Relaxed structures from a DFT study of these cases:
- a regular As-As bond with added NH near the interface of Al2O3 on As-terminated In0.5Ga0.5As(001)
- a regular As-As bond near the interface of Al2O3 on As-terminated In0.5Ga0.5As(001)

They can include metastable forms and reference structures, such as a clean host or a free molecule. Learned potentials proposed many of the starting structures, and made any amorphous part.

A periodic cell (Al58As56Ga24H5In24NO81, charge +4), relaxed in r2SCAN:
249
Lattice="11.849 0 0 0 11.7451 0 -0.5169 -0.4714 31.2563" pbc="T T T"
As 7.943 2.052 0.217
As 4.109 4.699 0.176
As 0.586 6.5 0.22
As 8.293 7.78 0.188
As 0.936 0.685 0.273
As 10.616 4.792 0.295
H 5.194 5.741 0.4
As 9.716 9.777 0.604
As 3.743 9.475 0.929
In 6.214 8.882 1.391
In 11.822 2.792 1.53
In 5.686 2.948 1.584
Ga 8.575 0.061 1.727
Ga 2.442 5.742 1.667
Ga 9.081 5.918 1.822
In 11.741 8.545 1.781
Ga 2.561 11.59 1.844
As 3.861 7.574 2.661
As 4.139 1.37 3.049
As 7.374 4.446 2.982
As 10.074 1.493 3.083
As 1.412 4.198 3.242
As 1.248 10.166 3.322
As 7.358 10.261 3.259
As 10.166 7.309 3.464
Ga 2.85 2.821 4.627
Ga 8.663 2.9 4.563
In 5.876 5.803 4.619
Ga 2.709 8.735 4.629
In 5.66 -0.053 4.654
In 11.525 0.007 4.675
In 11.711 5.673 4.761
Ga 8.747 8.806 4.753
As 4.177 4.373 6.034
As 1.445 1.366 6.084
As 7.32 1.416 6.058
As 10.011 4.267 6.145
As 1.453 7.223 6.131
As 7.329 7.327 6.14
As 4.099 10.172 6.101
As 10.069 10.243 6.214
Ga 2.756 -0.11 7.598
Ga 8.66 -0.043 7.592
In 11.675 2.804 7.576
In 5.76 2.884 7.57
Ga 2.803 5.773 7.576
Ga 8.678 5.772 7.609
In 5.692 8.744 7.617
In 11.689 8.703 7.608
As 4.149 1.386 9.03
As 1.426 4.301 9.015
As 7.312 10.218 9.042
As 10.076 1.344 9.053
As 7.326 4.309 9.103
As 4.161 7.189 9.054
As 10.047 7.25 9.066
As 1.42 10.164 9.097
Ga 2.778 2.846 10.504
Ga 8.724 2.798 10.513
In 11.638 5.715 10.505
Ga 2.795 8.634 10.509
Ga 8.654 8.738 10.521
In 5.74 -0.079 10.551
In 11.644 -0.124 10.568
In 5.695 5.738 10.602
As 4.188 10.085 11.947
As 1.414 1.397 11.964
As 7.38 1.353 12.033
As 10.082 4.209 11.993
As 1.418 7.158 11.957
As 7.289 7.265 11.998
As 10.003 10.181 12.03
As 4.126 4.229 12.088
Ga 2.789 -0.166 13.288
Ga 8.642 5.703 13.339
In -0.212 8.616 13.361
In -0.182 2.771 13.548
Ga 2.694 5.685 13.522
Ga 8.719 -0.076 13.588
In 5.781 2.762 13.559
In 5.742 8.696 13.59
As 10.078 7.044 14.748
As 1.284 10.274 14.668
As 4.229 1.078 14.847
As 7.328 4.384 14.957
As 3.983 7.255 14.974
As 10.105 1.372 15.147
As 1.401 4.182 15.102
As 7.364 10.15 15.112
Ga 2.615 8.936 16.192
Ga 2.907 2.52 16.295
Ga 8.976 8.559 16.307
Ga 8.726 3.025 16.48
In 5.543 5.704 16.474
In 11.531 5.683 16.465
In -0.208 11.416 16.528
In 5.789 -0.101 16.657
As 7.047 7.599 17.446
As 0.684 7.892 17.429
As 4.53 3.592 17.71
As 1.975 0.632 17.785
H 8.511 0.542 17.88
As 7.388 1.565 17.865
As 10.657 9.405 17.945
H 5.399 9.578 18.154
As 9.996 4.502 18.252
As 3.114 10.221 18.277
N 5.019 10.493 18.433
H 1.144 7.663 18.853
Al 2.993 4.007 19.438
O 9.611 -0.265 19.743
O 1.384 4.704 19.755
O 6.864 5.899 19.811
O 0.027 1.958 19.944
Al -0.157 3.748 19.901
Al 6.946 7.846 19.928
Al 8.625 5.709 19.971
O 6.946 9.592 20.113
Al 1.623 1.075 20.159
Al 7.446 1.823 20.336
O 8.779 7.472 20.398
Al 5.513 10.841 20.365
O 4.331 0.388 20.463
Al 10.418 1.036 20.484
O 9.167 2.342 20.516
O 2.737 2.54 20.539
Al 8.285 10.679 20.491
O 3.803 5.187 20.554
O 6.004 2.841 20.723
O 7.037 0.174 20.812
Al 4.429 1.993 20.862
Al 5.457 5.758 20.872
O 5.428 7.525 21.033
Al 2.103 5.861 21.064
O 1.146 -0.1 21.321
O 2.601 7.528 21.424
O 11.159 3.863 21.624
O 8.724 4.948 21.595
O 0.354 6.39 21.643
Al 9.836 8.255 21.655
O -0.317 8.901 21.835
O 9.097 9.875 21.857
O 4.719 10.021 21.92
Al 9.347 3.327 22.016
Al 4.126 8.325 21.998
O 10.509 0.74 22.267
O 6.222 5.154 22.409
Al 1.048 7.854 22.429
Al 0.654 10.396 22.376
O 7.75 2.521 22.544
O 4.348 2.71 22.546
Al 6.135 3.361 22.476
O 1.988 4.814 22.546
Al 0.179 4.998 22.687
Al 2.703 3.291 22.916
Al 7.918 5.896 22.924
O 9.277 7.155 22.97
O 1.917 9.385 23.059
Al 9.737 10.856 23.179
Al 11.408 1.844 23.339
O 1.227 2.463 23.346
Al 4.783 10.964 23.482
O 5.879 0.75 23.672
O 10.066 2.979 23.684
O 4.087 7.699 23.712
O 11.396 10.702 23.808
O 8.454 0.015 23.952
Al 7.464 1.475 23.968
O 3.53 0.479 24.119
O 7.091 7.053 24.241
O 1.159 7.322 24.163
O 6.125 3.131 24.308
O 6.106 10.006 24.328
Al 4.636 1.893 24.435
O 8.293 4.835 24.383
O 11.439 5.143 24.383
O 9.052 9.437 24.516
Al 8.821 7.717 24.601
Al 2.562 8.552 24.585
O 3.222 3.273 24.69
Al 5.388 7.176 24.776
O 3.759 9.935 24.845
Al 9.933 4.275 24.918
Al 7.695 10.441 24.896
O -0.035 1.343 24.997
Al 6.661 4.615 25.116
Al 1.502 2.325 25.259
O 5.094 5.472 25.28
Al -0.129 -0.347 25.387
Al 0.725 6.13 25.42
Al 3.012 -0.355 25.669
O 7.923 1.635 25.767
Al 3.584 4.606 25.846
O 9.663 6.961 25.892
O 1.349 10.667 25.947
O 2.401 5.847 25.975
Al 5.306 9.836 25.954
O 4.969 1.847 26.245
O 2.459 1.23 26.306
O 0.969 3.572 26.322
O 5.332 8.081 26.325
O 2.234 8.368 26.371
O 10.363 0.018 26.512
O 9.842 3.43 26.46
O 7.107 10.259 26.547
Al 9.546 1.637 26.585
Al 6.576 2.265 26.729
O 6.79 4.038 26.752
O 4.351 10.983 26.957
O 0.256 6.639 27.138
Al 10.352 7.68 27.317
O 11.178 9.251 27.316
O 3.586 3.77 27.441
Al 1.167 9.494 27.386
Al 3.543 1.952 27.521
Al 2.208 6.917 27.51
Al 1.113 3.536 28.043
Al 5.223 7.565 28.04
Al 10.708 10.844 28.023
O 8.543 8.384 28.141
O 3.883 6.441 28.233
Al 7.762 9.961 28.165
Al 9.699 3.66 28.315
Al 6.751 4.786 28.343
O 6.914 1.917 28.39
O 9.401 1.874 28.374
O 6.621 6.544 28.421
O 0.567 11.07 28.438
O 1.914 2.043 28.683
O 11.361 4.089 28.657
O 1.763 5.184 28.678
O 1.823 8.365 28.741
O 9.095 11.046 28.719
Al 4.779 11.103 28.703
O 8.449 4.85 28.754
O 10.249 6.721 28.822
O 4.473 1.231 28.901
Al -0.039 5.818 28.933
O 4.722 9.025 28.916
Al 3.637 4.798 28.954
Al 8.425 6.794 29.024
O 6.593 11.04 29.011
Al 8.032 0.734 29.181
O 5.45 4.018 29.237
Al 1.647 0.383 29.436
O 3.064 10.91 29.451
Al 5.697 2.267 29.655
Al 3.097 9.126 29.696
H 9.598 9.52 30.428

A periodic cell (Al58As56Ga24H5In24NO81), relaxed in r2SCAN:
249
Lattice="11.849 0 0 0 11.7451 0 -0.5169 -0.4714 31.2563" pbc="T T T"
As 0.935 0.744 0.227
As 7.946 2.071 0.243
As 4.143 4.718 0.211
As 8.125 7.749 0.262
As 10.667 4.854 0.408
H 5.252 5.742 0.393
As 0.691 6.519 0.505
As 3.48 9.365 0.641
As 9.612 9.71 0.639
In 11.818 2.769 1.566
In 5.805 8.732 1.56
Ga 2.662 11.483 1.605
In 5.733 2.955 1.688
Ga 8.534 0.014 1.751
Ga 2.64 5.728 1.914
Ga 9.019 5.954 1.863
In 11.707 8.63 1.886
As 4.119 1.319 3.012
As 10.098 1.4 3.11
As 7.404 4.43 3.111
As 4.204 7.206 3.189
As 7.267 10.184 3.215
As 1.433 4.127 3.303
As 1.411 10.15 3.307
As 10.155 7.301 3.514
In 5.673 -0.06 4.64
Ga 8.708 2.847 4.577
Ga 2.868 2.738 4.678
In 5.739 5.733 4.695
Ga 2.826 8.66 4.678
In 11.606 11.639 4.672
In 11.738 5.661 4.779
Ga 8.673 8.765 4.769
As 1.442 1.312 6.13
As 7.34 1.381 6.078
As 4.143 10.177 6.143
As 4.192 4.218 6.163
As 10.042 4.245 6.16
As 1.475 7.204 6.166
As 7.316 7.238 6.163
As 10.059 10.197 6.202
Ga 8.687 -0.07 7.595
In 11.699 2.798 7.598
Ga 2.82 5.721 7.595
Ga 8.701 5.765 7.611
In 5.744 8.723 7.627
In 11.69 8.677 7.617
Ga 2.78 11.611 7.632
In 5.788 2.792 7.651
As 4.161 7.201 9.049
As 4.161 1.333 9.106
As 10.08 1.348 9.054
As 1.434 4.293 9.061
As 7.353 4.306 9.104
As 10.075 7.219 9.09
As 1.427 10.149 9.103
As 7.352 10.198 9.075
In 11.663 -0.109 10.545
Ga 2.799 2.845 10.537
Ga 8.747 2.823 10.517
Ga 2.804 8.639 10.523
Ga 8.715 8.73 10.542
In 5.769 -0.122 10.592
In 11.667 5.727 10.554
In 5.726 5.769 10.566
As 1.398 1.411 11.974
As 7.399 1.385 12.006
As 10.103 4.221 12.028
As 1.438 7.186 11.999
As 7.332 7.253 11.998
As 4.186 10.077 11.986
As 10.089 10.178 12.034
As 4.145 4.3 12.06
Ga 2.792 -0.128 13.296
Ga 8.689 5.725 13.378
In -0.129 8.682 13.45
Ga 8.762 -0.044 13.504
In 5.819 2.849 13.487
Ga 2.742 5.742 13.544
In -0.139 2.819 13.594
In 5.782 8.685 13.566
As 4.112 1.333 14.735
As 10.079 7.131 14.791
As 1.386 10.318 14.803
As 7.346 4.395 14.984
As 7.41 10.295 14.972
As 10.139 1.367 15.121
As 1.409 4.287 15.14
As 4.05 7.209 15.05
H 5.581 8.859 16.172
Ga 8.925 8.717 16.254
Ga 2.735 8.976 16.345
In 5.6 -0.013 16.389
Ga 2.772 2.563 16.396
Ga 8.729 2.959 16.431
In 11.544 5.795 16.493
In -0.126 -0.191 16.623
In 5.586 5.63 16.57
N 5.834 8.98 17.143
As 7.015 7.643 17.543
As 0.727 7.995 17.527
H 8.437 0.368 17.724
As 2.061 0.662 17.785
As 7.359 1.434 17.766
As 4.551 3.482 17.778
As 10.646 9.487 17.919
As 4.423 9.957 17.946
As 9.988 4.527 18.248
H 1.093 7.733 18.974
Al 2.996 3.964 19.447
O 9.578 -0.233 19.752
O 1.396 4.681 19.756
Al -0.175 3.759 19.871
O 6.892 5.863 19.892
O -0.018 1.973 19.986
Al 8.649 5.689 20.013
Al 6.958 7.817 19.965
Al 1.568 1.083 20.101
O 6.911 9.599 20.121
Al 7.455 1.753 20.199
O 4.45 0.379 20.372
O 8.783 7.467 20.45
Al 10.388 1.055 20.503
O 9.124 2.343 20.533
Al 8.296 10.661 20.496
Al 5.558 10.814 20.549
O 3.814 5.168 20.574
O 2.726 2.53 20.684
O 6.094 2.807 20.724
Al 4.486 1.995 20.784
O 7.076 0.156 20.896
Al 5.47 5.735 20.91
Al 2.12 5.851 21.05
O 5.454 7.51 21.086
O 1.134 -0.107 21.288
O 2.628 7.528 21.409
O 11.14 3.877 21.599
O 8.748 4.953 21.643
O 0.375 6.405 21.606
Al 9.845 8.253 21.691
O -0.313 8.909 21.855
O 9.099 9.875 21.875
Al 9.337 3.316 22.036
Al 4.141 8.32 22.009
O 4.731 10.031 21.996
O 10.488 0.747 22.284
O 6.236 5.131 22.444
Al 1.075 7.865 22.395
Al 0.653 10.415 22.378
O 4.411 2.68 22.516
Al 6.181 3.33 22.481
O 1.976 4.778 22.513
Al 0.174 5.003 22.637
O 7.794 2.544 22.656
Al 2.702 3.21 22.742
Al 7.93 5.901 22.947
O 9.299 7.162 23.016
O 1.931 9.405 23.038
Al 9.729 10.865 23.205
Al 11.411 1.842 23.347
O 1.236 2.425 23.312
Al 4.795 10.98 23.559
O 5.886 0.749 23.745
O 10.103 2.999 23.691
O 4.104 7.715 23.714
O 11.403 10.739 23.819
O 8.466 0.025 24.011
Al 7.465 1.481 24.03
O 3.529 0.515 24.11
O 1.232 7.303 24.093
O 7.094 7.068 24.236
O 6.121 3.142 24.33
O 11.439 5.176 24.326
Al 4.629 1.94 24.437
O 8.312 4.853 24.406
O 6.134 10.008 24.359
O 9.061 9.441 24.531
O 3.217 3.297 24.622
Al 8.813 7.721 24.644
Al 2.583 8.569 24.565
Al 5.394 7.181 24.784
O 3.769 9.968 24.841
Al 9.959 4.294 24.916
O -0.032 1.395 25.023
Al 7.715 10.445 24.955
Al 6.678 4.622 25.121
Al 1.525 2.388 25.214
O 5.116 5.476 25.272
Al 0.82 6.082 25.325
Al -0.135 -0.293 25.404
Al 3.02 -0.301 25.666
O 7.896 1.655 25.821
Al 3.602 4.611 25.812
O 2.479 5.898 25.941
O 1.355 10.732 25.933
O 9.57 6.96 25.977
Al 5.319 9.846 25.981
O 0.976 3.684 26.242
O 2.457 1.296 26.284
O 4.937 1.963 26.265
O 5.328 8.088 26.314
O 2.245 8.434 26.325
O 10.315 0.028 26.487
O 9.859 3.448 26.46
Al 9.527 1.657 26.611
O 7.109 10.247 26.591
Al 6.552 2.32 26.773
O 6.817 4.084 26.766
O 0.303 6.704 26.909
O 4.415 11.105 26.874
Al 10.594 7.54 27.255
O 11.151 9.239 27.269
Al 1.145 9.549 27.345
Al 3.499 2.028 27.539
O 3.512 3.849 27.454
Al 2.15 6.975 27.48
Al 1.104 3.652 27.98
Al 5.21 7.612 28.048
Al 10.626 10.811 27.995
O 3.839 6.519 28.25
Al 9.694 3.698 28.313
Al 7.692 10.008 28.256
O 9.381 1.921 28.382
O 6.899 2.012 28.437
Al 6.758 4.839 28.359
O 6.594 6.576 28.429
O 8.412 8.456 28.37
O 0.467 11.122 28.376
O 1.853 2.125 28.617
Al 4.751 11.208 28.641
O 11.355 4.095 28.691
O 1.686 5.285 28.705
O 1.776 8.436 28.665
O 9.049 11.104 28.723
O 8.467 4.904 28.771
O 10.349 6.749 28.846
O 4.705 9.151 28.782
O 4.453 1.328 28.903
Al 3.619 4.884 28.979
O 6.547 11.162 29.01
Al 8.446 6.853 29.101
Al 8 0.794 29.213
O 5.424 4.088 29.222
O 2.974 11.029 29.177
Al 1.554 0.453 29.348
Al -0.083 5.72 29.364
Al 3.062 9.268 29.587
Al 5.667 2.345 29.708
H 9.52 9.438 30.467

A periodic cell (Al58As56Ga24H5In24NO81, charge +1, net moment 1 μB), relaxed in r2SCAN:
249
Lattice="11.849 0 0 0 11.7451 0 -0.5169 -0.4714 31.2563" pbc="T T T"
As 0.923 0.694 0.233
As 4.137 4.681 0.209
As 7.975 2.067 0.27
As 8.122 7.715 0.264
As 10.635 4.772 0.397
H 5.246 5.696 0.438
As 0.654 6.446 0.509
As 3.473 9.306 0.633
As 9.61 9.669 0.65
In 11.799 2.708 1.573
In 5.796 8.684 1.557
Ga 2.647 11.415 1.604
In 5.723 2.884 1.684
Ga 8.532 11.711 1.754
Ga 2.617 5.665 1.91
Ga 9.003 5.883 1.851
In 11.691 8.555 1.889
As 4.11 1.242 3.002
As 10.092 1.332 3.121
As 7.389 4.359 3.106
As 4.19 7.14 3.178
As 7.265 10.119 3.213
As 1.423 4.056 3.301
As 1.399 10.072 3.299
As 10.138 7.22 3.508
Ga 8.691 2.772 4.571
In 5.658 11.604 4.633
Ga 2.858 2.653 4.663
In 5.717 5.652 4.676
Ga 2.811 8.579 4.666
In 11.592 11.549 4.661
In 11.721 5.581 4.771
Ga 8.66 8.679 4.758
As 1.442 1.21 6.111
As 7.333 1.29 6.07
As 4.188 4.123 6.147
As 7.308 7.136 6.145
As 4.13 10.086 6.134
As 10.033 4.155 6.153
As 1.467 7.114 6.156
As 10.055 10.097 6.191
In 5.778 2.692 7.635
In 11.691 2.688 7.561
Ga 2.813 5.619 7.566
Ga 8.687 5.663 7.597
In 5.728 8.609 7.59
In 11.68 8.576 7.605
Ga 2.766 11.509 7.622
Ga 8.68 11.572 7.57
As 10.088 1.229 9.027
As 1.434 4.174 9.02
As 4.168 7.078 9.027
As 7.342 10.074 9.03
As 4.158 1.224 9.094
As 7.35 4.19 9.1
As 10.061 7.114 9.079
As 1.423 10.032 9.103
Ga 2.788 2.736 10.503
Ga 8.754 2.689 10.483
In 11.659 5.591 10.496
Ga 2.819 8.513 10.492
Ga 8.681 8.613 10.512
In 5.76 11.476 10.543
In 11.646 11.512 10.536
In 5.719 5.645 10.556
As 1.402 1.293 11.947
As 1.453 7.025 11.937
As 7.415 1.213 11.953
As 10.111 4.087 11.99
As 7.316 7.134 11.995
As 4.204 9.938 11.971
As 10.033 10.064 12.016
As 4.137 4.166 12.052
Ga 2.811 11.502 13.24
Ga 8.69 5.584 13.321
In -0.161 8.514 13.305
In 5.816 2.651 13.395
Ga 8.724 -0.175 13.532
Ga 2.723 5.601 13.526
In -0.147 2.681 13.559
In 5.775 8.548 13.593
As 1.346 10.149 14.636
As 4.245 1.067 14.722
As 10.143 6.951 14.714
As 7.371 4.166 14.866
As 4.019 7.119 15.018
As 7.418 10.083 15.028
As 10.128 1.256 15.13
As 1.43 4.089 15.133
Ga 9.064 8.574 16.174
Ga 2.697 8.894 16.208
Ga 2.921 2.378 16.281
In 5.531 5.38 16.305
Ga 8.693 2.825 16.47
In 11.557 5.623 16.472
In -0.152 11.314 16.455
In 5.619 11.391 16.485
As 7.3 7.135 17.151
As 0.748 7.849 17.45
As 2.027 0.472 17.745
As 4.55 3.42 17.744
H 8.427 0.288 17.819
As 7.304 1.308 17.819
As 10.681 9.348 17.893
As 3.673 10.352 17.949
H 5.279 7.905 18.048
N 6.239 8.219 18.183
As 9.941 4.496 18.253
H 1.163 7.638 18.893
Al 3.001 4.026 19.391
O 1.393 4.721 19.731
O 9.667 -0.212 19.753
O 0.035 1.993 19.898
Al -0.169 3.788 19.857
Al 8.571 5.83 19.937
O 6.814 6.032 19.858
Al 6.805 8.003 19.938
Al 1.604 1.081 20.073
Al 7.476 1.832 20.242
O 6.921 9.759 20.266
O 4.604 0.435 20.352
O 2.765 2.501 20.428
O 8.722 7.606 20.38
Al 10.433 1.106 20.504
O 9.16 2.39 20.533
O 3.802 5.239 20.509
Al 8.368 10.756 20.544
Al 4.485 2.059 20.748
O 6.091 2.879 20.714
Al 5.712 10.973 20.821
Al 5.425 5.868 20.909
Al 2.11 5.902 21.021
O 7.217 0.279 21.071
O 5.378 7.638 21.12
O 1.181 -0.068 21.288
O 2.609 7.575 21.407
O 11.162 3.9 21.59
O 8.725 5.045 21.57
O 0.366 6.441 21.598
Al 9.837 8.308 21.648
O -0.3 8.955 21.836
O 9.145 9.934 21.897
Al 9.334 3.412 22.012
Al 4.071 8.435 22.055
O 4.725 10.139 22.087
O 10.547 0.809 22.284
O 6.209 5.22 22.412
Al 1.068 7.904 22.392
Al 0.666 10.457 22.373
O 4.349 2.774 22.462
Al 6.149 3.418 22.465
O 1.99 4.847 22.502
O 7.783 2.652 22.644
Al 0.178 5.046 22.636
Al 2.731 3.348 22.93
Al 7.91 5.973 22.912
O 9.287 7.227 22.978
O 1.968 9.449 23.017
Al 9.747 10.893 23.245
Al 11.416 1.929 23.355
O 1.251 2.519 23.366
Al 4.782 11.059 23.645
O 5.884 0.836 23.726
O 10.095 3.08 23.678
O 4.084 7.782 23.742
O 11.427 10.768 23.825
O 8.485 0.09 24.015
Al 7.482 1.546 23.999
O 1.214 7.377 24.1
O 3.539 0.594 24.174
O 7.089 7.149 24.212
O 6.082 3.23 24.306
O -0.401 5.227 24.327
O 8.298 4.926 24.382
O 6.141 10.113 24.413
Al 4.653 2.001 24.493
O 9.065 9.505 24.538
Al 8.814 7.779 24.62
Al 2.577 8.631 24.587
O 3.253 3.372 24.688
Al 5.398 7.253 24.79
Al 9.946 4.37 24.917
O 3.766 10.03 24.882
O -0.045 1.437 25.026
Al 7.734 10.523 24.995
Al 6.676 4.679 25.126
Al 1.498 2.418 25.278
O 5.125 5.553 25.298
Al 0.802 6.164 25.333
Al -0.135 -0.255 25.412
Al 3.022 -0.247 25.719
O 7.894 1.719 25.804
Al 3.622 4.694 25.872
O 2.458 5.944 25.949
O 9.583 7.013 25.948
O 1.359 10.78 25.942
Al 5.337 9.907 26.031
O 2.459 1.348 26.333
O 4.957 2.014 26.298
O 0.967 3.713 26.289
O 5.341 8.147 26.326
O 2.238 8.477 26.34
O 10.309 0.071 26.489
O 9.853 3.508 26.455
Al 9.532 1.712 26.6
O 7.134 10.302 26.627
Al 6.573 2.365 26.802
O 6.821 4.129 26.767
O 0.289 6.761 26.924
O 4.425 11.165 26.912
Al 10.57 7.598 27.262
O 11.148 9.293 27.275
Al 1.139 9.592 27.359
O 3.521 3.899 27.488
Al 2.14 7.017 27.5
Al 3.509 2.079 27.585
Al 1.11 3.693 28.022
Al 10.636 10.867 28.008
Al 5.216 7.656 28.056
O 3.845 6.558 28.25
Al 9.701 3.74 28.323
Al 7.713 10.043 28.289
O 9.391 1.962 28.371
Al 6.766 4.887 28.362
O 6.601 6.622 28.426
O 8.438 8.487 28.367
O 0.482 11.173 28.374
O 6.915 2.057 28.464
O 1.867 2.171 28.666
O 11.358 4.14 28.705
O 1.688 5.345 28.715
O 1.774 8.481 28.677
Al 4.765 11.254 28.681
O 8.474 4.948 28.768
O 4.713 9.193 28.792
O 9.067 11.142 28.751
O 4.472 1.374 28.935
O 10.349 6.791 28.852
Al 3.632 4.933 29.011
O 6.561 11.196 29.038
Al 8.451 6.886 29.112
Al 8.016 0.831 29.233
O 5.443 4.139 29.239
O 2.99 11.069 29.216
Al 1.562 0.486 29.379
Al -0.079 5.772 29.358
Al 3.069 9.301 29.599
Al 5.684 2.397 29.74
H 9.527 9.401 30.479
